Calculated properties

We ran rev-vdW-DF2 on RuO(chd) adsorbed on Ru(10-15) precovered with 11.8 O per nm² (1.35 nm² cell, chd: 1,3-cyclohexadiene) (remark: the layer rearranges into a higher form than its reference, and a lower one may exist; an adsorbed state may be short-lived; the search may have missed a lower arrangement of the layer) and found that its shortest bond from adsorbate Ru to surface Ru is 2.62 Å, its shortest bond from adsorbate O to surface Ru is 2.00 Å, its longest Ru-C bond length within the adsorbate is 2.37 Å, its longest C-C bond length within the adsorbate is 1.54 Å and its Ru-O bond length within the adsorbate is 2.03 Å. When RuO(OH)* on Al/Ru-terminated RuAl(110) is calculated with rev-vdW-DF2, the shortest bond from adsorbate Ru to surface Ru is 2.26 Å, the shortest bond from adsorbate Ru to surface Al is 2.48 Å, the shortest bond from adsorbate O to surface Al is 1.84 Å, the shortest bond from adsorbate O to surface Ru is 2.02 Å, the longest Ru-O bond length within the adsorbate is 2.14 Å and the O-H bond length within the adsorbate is 0.97 Å.